Computed values

Within DFT (PBE), Ta3Nb3S4O4 (Pm) is found to have a ⟨d_NN⟩ for Nb of 2.174 Å and a ⟨d_NN⟩ for Ta of 2.127 Å.